1. Cs2Bi2PaTe6 [C2/m, no. 12]: r2SCAN+rVV10 net magnetization 0.00 μ_B/atom